DFT results

## Y2MgZn4 [C2/m], (010) surface, ending in Y2MgZn4 over Y2MgZn4
r2SCAN results
surface energy: 1.27 J/m2

## BaSc2Si3O10 [P21/m], Ba on Sc's site
r²SCAN with HSE06 band edges results
remark: further charges may be stable
emission width at 300 K (electron capture at charge 0): 0.82 eV

## LaO9Sb3 [No. 63], vacancy on the O sublattice, Wyckoff position 16h (0.2, 0.11, 0.1)
r²SCAN with HSE06 band edges results
remark: further charges may be stable
emission width at 300 K (hole capture at charge 0): 0.66 eV

## IP21Rb4 [No. 63], (010) surface, top layer a half layer of Rb, then P
r²SCAN+rVV10 results
surface energy: 0.24 J/m2